We ran r²SCAN on an In atom (bonded to 6 O; 2.74 Å from the defect) at interstitial H (charge +1; as a hydroxyl; nearest metals In at 2.6 Å, In at 2.7 Å, In at 3.1 Å, In at 3.3 Å and In at 3.4 Å) in amorphous-phase In2O3 (remark: not checked against measurements; a learned potential made the glass; includes a lasting rearrangement of the glass; without the cell's charged background, about 0.2 eV higher per unit of positive charge; with the core hole its sign may differ) and found that its initial-state In 1s binding energy relative to the average for indium in the defect-free film is -0.30 eV and its ΔE_B(In 1s, initial state) with respect to the same site in the defect-free cell is 0.01 eV.

When Y on La's site next to a vacancy of O in hexagonal La2O3 [P-3m1] (in its lowest form at each charge) is calculated with DD-r²SCAN (remark: not checked against measurements), the relaxation volume for q = +2, E_F at the VBM is -3.2 Å3, the relaxation volume for q = +2, E_F at the CBM is -2.3 Å3, the change in formation energy per unit tensile biaxial strain in the (001) plane for charge state +2 with the Fermi level at the valence band maximum is 132 meV/% and the strain sensitivity of the charged-state formation energy at the VBM, q = +2, uniaxial tensile stress along [100], signed per unit tensile strain is 25 meV/%.

We ran LAK on r²SCAN geometries on an O atom (bonded to 3 In at 2.02 to 2.18 Å) in amorphous In-Ga-Zn oxide (In:Ga:Zn = 10:1:1) (defect-free, quenched sample 5) (remark: such values missed their lab check; a learned potential made the glass) and found that its C_Q (e²qQ/h) of ¹⁷O is 2.06 MHz.

We ran HSE06 ΔSCF on r²SCAN geometries on the nearest metal to an H on metal at an O vacancy holding one H (charge -1; with two electrons trapped on metals) in a-InGaZnO (In:Ga:Zn = 2:1:2) (remark: not checked against measurements; a learned potential made the glass; some sites may ionize in a larger cell; most sites are probably less stable than at charge +1) and found that its site-to-site variation (1σ) in the Zn 2p core-level shift across the 7 sites where the atom in question is Zn is 0.18 eV.

When N2H4 adsorbed on Mo(110) precovered with 12.5 CO per nm² (1.12 nm² cell) is calculated with RPBE//rev-vdW-DF2 (remark: the same calculation in rev-vdW-DF2 missed its lab check on clean surfaces), the binding energy to the surface (negative if bound) is 0.21 eV and the change in adsorbate binding energy from the clean surface (positive = weakened, negative = strengthened) is 1.12 eV.

We ran harmonic transition-state theory on rev-vdW-DF2 on the elementary step ZrI4(ads) + H(ads) → ZrI3(ads) + HI(ads) on D023-ZrAl3(110) (Al termination) (remark: this method missed its lab check on barriers; the saddle is only one stage's, and another may be higher; DFT didn't follow the whole path) and found that its log10(k_f/s⁻¹) at 200 °C, per site at unit coverages is -9.5, its log10(k_f/s⁻¹) at 300 °C, per site at unit coverages is -5.5, its log10(k_f/s⁻¹) at 400 °C, per site at unit coverages is -2.7 and its base-10 logarithm of the per-site reverse rate constant in s⁻¹ at 300 °C and unit coverages is 10.0.

We ran r²SCAN+rVV10 on a surface Pt atom (bonded to 9 Pt, and to Cl of the adsorbate; 0.1 Å above the adsorbate-free surface's top heavy atom) beside reacted ClF3 (split into ClF (on Pt) and 2 × F (on Pt)) on clean Pt(111) (θ = 0.94 nm⁻²) (remark: other products may be lower) and found that its lower end of the Pt–Pt bond-length range is 2.79 angstrom, its length of the longest platinum–platinum bond is 2.85 angstrom and its platinum–chlorine bond distance to the adsorbate is 2.33 angstrom.

We ran r²SCAN on zirconium interstitial in amorphous HfO2 (net charge +4, mean of the cells) (remark: a learned potential made the glass; a saddle is unconfirmed) and found that its Bader atomic charge of Zr at the TS of the hop is 2.60 e, its total magnetization at the diffusion saddle point is 0.0 μ_B, its d_min(Zr–X), X = any atom, migration saddle point is 1.94 angstrom and its strain energy of the glass at the transition state of migration is 11.42 eV.

When an O atom (bonded to 3 Ga; 3.63 Å from the defect) at interstitial H (charge +1; as a hydroxyl; nearest metals Ga at 2.3 Å, Ga at 2.4 Å, Ga at 2.7 Å, Ga at 2.9 Å and Ga at 3.1 Å) in amorphous ternary oxide containing gallium and zinc in a mole ratio of 5 to 1 is calculated with LAK on r²SCAN geometries (remark: such values missed their lab check; a learned potential made the glass), the C_Q (e²qQ/h) of ¹⁷O is 4.38 MHz.

We ran r²SCAN on a silicon monovacancy complexed with an oxygen interstitial in 4H-carborundum (Si_h site, net magnetic moment 1 μB when the charge is +1 and 0 μB when it is 0) (remark: the same atoms are lower as another defect; the spin is unsure; may be a broken-symmetry spin state; such values missed their lab check) and found that its relaxation energy in charge state +1, from the equilibrium geometry of charge state 0 is 0.24 eV, its HR factor, q = +1, starting at the q = 0 geometry is 7.1, its effective phonon energy ħΩ in charge state +1, along the +1/0 configuration coordinate is 24 meV, its relaxation energy in charge state 0, from the equilibrium geometry of charge state +1 is 0.89 eV, its HR factor, q = 0, starting at the q = +1 geometry is 20 and its effective phonon energy ħΩ in charge state 0, along the +1/0 configuration coordinate is 43 meV.

We ran r²SCAN on HSE06 geometries on C on O's site next to Ca on Hf's site in monoclinic HfO2 [P21/c] (charge 0, spin 1, on the O site with 3 Hf at a mean 2.08 Å, about C1 symmetry, nucleus: O with 4 Hf at 2.10 to 2.28 Å, 2.57 Å from the atom with the most spin) (remark: in a test radical the isotropic part was over 25% off the all-electron value) and found that its a_iso(¹⁷O) is -14.6 MHz and its anisotropic ¹⁷O hyperfine coupling constant b (A∥ = a + 2b) is -3.29 MHz.

We ran ωB97M-V/SMD//B3LYP-D4 on SiO2 etching in water (cluster Si(OSiH3)(OH)F-OSiH3, Si-O bond broken by 2 HF) (associative reaction path, 1 M etchant as a preformed complex, 3 added explicit waters) (remark: this method missed its lab check) and found that its relative electronic energy of the product complex (separated reactants set to zero) is -72.1 kJ/mol.

When an O atom (bonded to 1 In and 2 Ga; 3.46 Å from the defect) at an O vacancy with one H 3.2 Å away (charge -1; as H on metal; the missing O was bonded to 3 In and 1 Ga; the metals nearest to the vacant site are Ga at 1.7 Å, In at 1.8 Å, In at 2.5 Å, Ga at 3.6 Å and Ga at 3.7 Å) in amorphous ternary oxide containing indium and gallium in a mole ratio of 1 to 1 is calculated with r²SCAN (remark: not checked against measurements; a learned potential made the glass; metals trap two of the electrons, and in HSE06 such forms are almost never as stable as charge +1; without the cell's charged background, about 0.2 eV higher per unit of positive charge; with the core hole its sign may differ), the initial-state O 1s binding energy relative to the average for oxygen in the defect-free film is -0.18 eV and the ΔE_B(O 1s, initial state) with respect to the same site in the defect-free cell is -0.17 eV.

We ran harmonic transition-state theory on r²SCAN+rVV10//rev-vdW-DF2 on the reaction CH3N(CH)NH2* → CH3NCH* + NH2* on W(110) (remark: the same calculation in rev-vdW-DF2 missed its lab check on barriers) and found that its log10 of the forward rate coefficient in s⁻¹ at 200 °C is 9.4, its log10 of the forward rate coefficient in s⁻¹ at 300 °C is 10.1, its log10 of the forward rate coefficient in s⁻¹ at 400 °C is 10.6 and its base-10 logarithm of the per-site reverse rate constant in s⁻¹ at 300 °C and unit coverages is -14.5.

When the ligand transfer F* + SiF2Cl2 → Cl* + SiF3Cl, which hands Cl to a top La atom (originally bonded to 9 F) on LaF3(0001) (1.33 nm² cell) is calculated with ωB97M-V//r²SCAN+rVV10 (remark: not checked against measurements; other bonds change too), the reaction energy ΔE = E(separated products) − E(separated reactants) is -0.76 eV, the ΔE_rxn (separated reactants → adsorbed products, before desorption) is -1.29 eV and the desorption energy of the volatile product is 0.53 eV.

When the ligand transfer F* + B(CH3)3 → CH3* + BF(CH3)2, which hands CH3 to a top Ga atom (originally bonded to 3 F and 2 O) on fluorinated β-Ga2O3(010), with 11.6 F per nm² (1.37 nm² cell) is calculated with transition-state theory on rev-vdW-DF2//r²SCAN+rVV10 (remark: r2SCAN+rVV10 missed its lab check on barriers; the surface is metastable, as it has a lower form), the log10 of the first-order rate constant in s⁻¹ for reaction of the adsorbed reactant at 150 °C is 7.9, the log10 of the first-order rate constant in s⁻¹ for reaction of the adsorbed reactant at 250 °C is 8.8 and the log10 of the first-order rate constant in s⁻¹ for reaction of the adsorbed reactant at 350 °C is 9.3.

When Ir-on-Ir(211) thermal ALD with the Ir(C2H4)2(acac) half-cycle followed by the NH3 half-cycle (doses: 10 Pa for 2 s then 100 Pa for 10 s, with 5 s purges, acac: acetylacetonate) is calculated with a mean-field microkinetic model on r²SCAN+rVV10//rev-vdW-DF2 (worse than guessing on published processes) (remark: this model missed its lab check; every site acts as a step edge in the model; the model has no sink for the precursor's carbon, so any that stays limits growth; no growth of Ir, with solid C favoured; that may be false, as this functional puts deposition too far uphill), the net number of Ir atoms deposited per unit area per cycle at 100 °C is 0.00 atoms/nm² and the net number of Ir atoms deposited per unit area per cycle at 200 °C is 0.012 atoms/nm².

We ran ωB97M-V//ωB97X-D3(BJ) on the gas-phase dissociative ionization e⁻ + Cr(CO)4(SMe2) → Cr(CO)3(SMe2) + CO⁺ + 2 e⁻ (remark: not checked against measurements) and found that its thermodynamic energy threshold E_thr at 0 K is 15.80 eV.

We ran DD-PBE0 on HSE06 geometries on silver replacing zinc complexed with silicon replacing zinc in wurtzite zinc monoxide [P63mc] (charge +2, spin 1/2, about C1 symmetry, nucleus: Si with 4 O at 1.63 to 1.67 Å, part of the defect, 3.59 Å from the atom with the most spin) (remark: the isotropic part lacks core polarization) and found that its isotropic part of the ²⁹Si hyperfine tensor is 0.06 MHz and its ²⁹Si anisotropic hyperfine parameter b (with A∥ = a + 2b) is -0.21 MHz.

We ran ωB97M-V//ωB97X-D3(BJ) on the gas-phase protolysis Ru(Me-amd)2(CO)2 + HCOOH → Ru(Me-amd)(HCOO)(CO)2 + HMe-amd (HMe-amd: N,N'-dimethylacetamidine, Me-amd: N,N'-dimethylacetamidinate) (remark: this method missed its lab check on activation energies) and found that its activation enthalpy at 298 K relative to the separated reactants on the singlet surface is 7.6 kJ/mol.

When dissolved Co in RuSi [Pm-3m] (rich limits set by the pure elements or spontaneous vacancies, ignoring other compounds) is calculated with PBEsol on r²SCAN geometries (remark: the same calculation in r2SCAN missed its lab check; a structure wasn't relaxed in its final electronic state; may not be converged with the cell's size; this route is in doubt), the equilibrium activation energy Q for diffusion via Si vacancies in the Ru-rich limit, measured from its lowest-energy site is 3.51 eV and the Si-rich equilibrium activation enthalpy of diffusion via V_Si, with its most stable site as the zero of energy is 6.27 eV.

When diffusion of the pair of substitutional Ag and a vacancy on Al sites along the Σ5 (310)[001] symmetric tilt grain boundary in CsCl-type IrAl is calculated with RPBE (remark: not checked against measurements), the E_seg relative to the same defect in bulk IrAl (negative = bound) is -0.57 eV.

We ran optB88-vdW//rev-vdW-DF2 on the elementary step CH2CCHCHCHCCH* + * → CHCCHCHCHCCH* + H* on Rh(100) (remark: the same calculation in rev-vdW-DF2 missed its lab check) and found that its reaction barrier measured from the adsorbed reactant is 0.29 eV and its transition-state energy referenced to the vapour-phase reactant is -5.93 eV.

We ran DFT-LDA on GaN in the NaCl (B1) structure containing 4.17% beryllium and 4.17% silicon on the metal sites (no applied stress, one SQS realization with cell contents Ga44Be2Si2N48) (remark: not checked against measurements) and found that its a lattice parameter is 4.168 angstrom.

When Ti on the Mo site at the (103)[010] symmetric tilt grain boundary in C11b MoSi2 (replacing the least crowded molybdenum atom, one solute atom for every 0.99 nm²) is calculated with r²SCAN (remark: not checked against measurements), the E_seg relative to a substitutional site in bulk MoSi2 (negative if bound) is -0.54 eV.

When W-site Ni at the commensurate tetragonal WSi2(110)/TiN(111) heterointerface, Ti-terminated on the TiN side (solute on the most compressed W site, one per 0.71 nm², 4:9 cell match, 0.2° rotation, TiN strain 1.2% and 0.4%) is calculated with r²SCAN (remark: not checked against measurements; an idealized interface, with no sites tried inside the TiN), the E_seg relative to a substitutional site in bulk WSi2 (negative if bound) is -0.06 eV.

We ran r²SCAN on PBEsol geometries on randomly distributed Hf_Al substitutional defects in nickel monoaluminide [Pm-3m] (Al-site fraction 6%, overall site fraction 2.8/100) and found that its approximate Ni share of the projected DOS at the Fermi level is 88 %, its approximate Al share of the projected DOS at the Fermi level is 8 % and its approximate Hf share of the projected DOS at the Fermi level is 4 %.

We ran HSE06 on r²SCAN+rVV10 geometries on 2H-MoSe2 (space group P63/mmc) doped with 2.0×10²¹ cm⁻³ antimony occupying 6.25% of the selenium sites (layered crystal in bulk form, neutral dopant superlattice, r2SCAN+rVV10 cell parameters of the undoped host, SOC excluded) (remark: not checked against measurements) and found that its energy of the conduction valley at 0.25 of the way from K to H relative to the band edge in the undoped host is 0.171 eV, its doping-induced change in the energy of the conduction valley at 0.25 of the way along K→H relative to the CBM is 0.087 eV and its energy separation of the K valence valley below the VBM in the pristine host is 0.274 eV.

We ran LAK ΔSCF on r²SCAN geometries on a hydroxyl's O at an O vacancy holding two H (charge +2) in amorphous ternary oxide containing indium and zinc in a mole ratio of 1 to 5 (remark: a learned potential made the glass; some sites include a lasting rearrangement of the glass) and found that its site-to-site variation (1σ) in the O 1s core-level shift across 6 sites is 0.51 eV.

We ran r²SCAN-D4/SMD//B3LYP-D4 on the aqueous cleavage of the Si-P bond of SiF3-PH2 (a cluster model of phosphorus-doped silicon) by HF2⁻ (3 further explicit waters, etchant at 1 mol/L, associative path) (remark: this method missed its lab check; rough, as its top isn't a saddle) and found that its overall free-energy barrier ΔG‡ (25 °C, largest climb from the reactants or any earlier minimum) is 31.0 kJ/mol and its lg(k/s⁻¹) per bond from Eyring theory at 25 °C and c(etchant) = 1 mol/L is 7.4.

When the reaction CH2N* → CH2* + N* on Al/Cu-terminated θ-CuAl2(101) is calculated with optB88-vdW//rev-vdW-DF2 (remark: the same calculation in rev-vdW-DF2 missed its lab check), the reaction barrier measured from the adsorbed reactant is 1.30 eV.

When CF2C(O)CC(CF3)O(ads) → CF2C(O)CC(CF2)O(ads) + F(ads) on Al/Cu-terminated η2-CuAl(001) in the b < c < a axis setting is calculated with r²SCAN+rVV10//rev-vdW-DF2 (remark: the same calculation in rev-vdW-DF2 missed its lab check), the reaction barrier measured from the adsorbed reactant is 0.44 eV.